Computed values

rhombohedral Pt$_{2}$Pd$_{2}$Rh (R$\bar{3}$m) by DFT (r2SCAN) → average interband ε₂ between 800 and 2500 nm 71
Sr2AmOsO6 (P21/c) by hybrid DFT (HSE06) → calculated energy band gap 1.28 eV
triclinic C$_{24}$H$_{26}$Co (P$\bar{1}$) by r2SCAN+rVV10 → fully spin-polarised energy range at the top of the valence band 0.69 eV, spin splitting between the conduction band edges 0.05 eV
orthorhombic Ga$_{4}$Sc$_{2}$La (Immm) by DFT (r2SCAN) → average net Bader charge per La atom 1.42 e, average net Bader charge per Sc atom 1.52 e, average net Bader charge per Ga atom -1.11 e
Y2Fe5Ni3B2 (P6mm) by DFT (r2SCAN) → Y 4d PDOS at E$_{F}$ (states/eV/Y atom) 0.32, Fe 3d PDOS at E$_{F}$ (states/eV/Fe atom) 0.35, Ni 3d PDOS at E$_{F}$ (states/eV/Ni atom) 0.34, B 2p PDOS at E$_{F}$ (states/eV/B atom) 0.19
tetragonal Ir$_{12}$MnCr$_{3}$ (P4/mmm) by DFT (r2SCAN) → ρ × λ (worst axis) 11.1 ×10⁻¹⁶ Ω m², degree of spin polarization of the current 16 %
tetragonal RuMg$_{2}$LaSr (P4/mmm) by DFT (r2SCAN) → principal EFG component V$_{zz}$ at the Sr site -0.11 ×10²¹ V/m², (V$_{xx}$ − V$_{yy}$)/V$_{zz}$ at the Sr site 0.00, Sr quadrupolar coupling magnitude 0.810 MHz, highest NQR transition frequency for Sr 0.135 MHz, principal EFG component V$_{zz}$ at the La site 20.4 ×10²¹ V/m², (V$_{xx}$ − V$_{yy}$)/V$_{zz}$ at the La site 0.00
SrMgCuZn2 (Imm2) by DFT (r2SCAN) → incompressibility 50 GPa
tetragonal AlV$_{2}$Ta (P4/mmm) by DFT (r2SCAN) → volume scaling exponent of the magnetic moment 1.62, hydrostatic bulk modulus 144 GPa
monoclinic V$_{2}$ULi$_{3}$S$_{6}$ (C2/m) by DFT (r2SCAN) → electron density-of-states effective mass 5.3 m₀, conduction band effective density of states N$_{c}$ at 300 K 3.1e+20 cm⁻³, energy separation to the next conduction band of the same spin 0.08 eV, separation between the spin-up and spin-down conduction band minima 0.61 eV, effective mass of holes 2.9 m₀, hole DOS effective mass 4.3 m₀
trigonal Mn$_{2}$YBa$_{2}$F$_{11}$ (P3$_{2}$) by r2SCAN+U shifted to the HSE06 gap → direct absorption edge (α = 1 μm⁻¹) 5.93 eV, calculated optical absorption onset relative to E$_{g}$ 0.66 eV, direct absorption edge (α = 10 μm⁻¹) 8.86 eV, direct optical absorption coefficient α at λ = 589 nm 0.00 per μm, ideal solar cell efficiency for a 0.5 μm thick absorber with direct absorption only 0.0 %
tetragonal Sn$_{3}$Rh$_{4}$MgSr$_{2}$ (P$\bar{4}$m2) by DFT (r2SCAN) → ρ × λ (worst axis) 24.2 ×10⁻¹⁶ Ω m²
Ca4Zn2N (I41/amd) by DFT (r2SCAN) (remark: metallic, and in good metals electrons carry most of the heat) → B/G ratio 1.62, P-wave velocity V$_{P}$ 5.04 km/s, sound velocity v$_{T}$ (shear mode) 2.93 km/s, average sound velocity 3.25 km/s, Debye temperature θ$_{D}$ 337 K, minimum lattice thermal conductivity 0.74 W/(m·K)
trigonal FeMg$_{2}$BaH$_{8}$ (P$\bar{3}$m1) by DFT (r2SCAN) → 5p orbital population per Ba atom (occupied states) 6.0, mean energy of the filled barium 5p states measured from the valence band edge -12.40 eV, 3d orbital population per Fe atom (occupied states) 7.3, mean energy of the filled iron 3d states measured from the valence band edge -0.89 eV, 1s orbital population per H atom (occupied states) 1.5, mean energy of the filled hydrogen 1s states measured from the valence band edge -3.38 eV
monoclinic VTa$_{5}$C$_{6}$ (C2/m) by DFT (r2SCAN) → principal EFG component V$_{zz}$ at the V site 0.86 ×10²¹ V/m², (V$_{xx}$ − V$_{yy}$)/V$_{zz}$ at the V site 0.64, V quadrupolar coupling magnitude 1.08 MHz, highest NQR transition frequency for V 0.221 MHz
monoclinic SnRb$_{2}$S$_{3}$ (C2/m) by r2SCAN+rVV10 shifted to the HSE06 gap → direct absorption edge (α = 1 μm⁻¹) 3.46 eV, calculated optical absorption onset relative to E$_{g}$ 0.05 eV, direct absorption edge (α = 10 μm⁻¹) 3.97 eV, direct optical absorption coefficient α at λ = 589 nm 0.00 per μm, ideal solar cell efficiency for a 0.5 μm thick absorber with direct absorption only 1.4 %